formula  symmetry  method  calculated least direct gap [eV]
EuSc2O4  Fd-3m  HSE06  1.82